First-principles data

Compound; Space group; Case; Theory; Density of states within about 0.4 eV of the Fermi level [states/eV per atom]
Nb2TiWO8; Cm; at 9 GPa; PBEsol; 0.274
monoclinic ScBAs2; Cm; -; PBE; 0.256